## Ir2Nb [C2/m]
r²SCAN+rVV10 results
computed electronic band gap: 0.0 eV